DFT results

Crystal; Space group; Theory; Mass density [g/cc]; Signed distance to the hull of all other phases (positive above) [meV per atom]; Cohesive energy [eV per atom]
LiAg2VO4; P2/c; r2SCAN; 5.15; 33; 4.58